the gas-phase dissociation AlMe2(iBu)⁺ → AlMe2 + iBu⁺ (rearranged); ωB97M-V//ωB97X-D3(BJ) (remark: not checked against measurements); 0 K dissociation energy: 1.61 eV
the gas-phase dissociation WCl5(NHMe2)⁺ → WCl5 + HNMe2⁺; ωB97M-V//ωB97X-D3(BJ) (remark: not checked against measurements; far from the other functionals); 0 K dissociation energy: 1.32 eV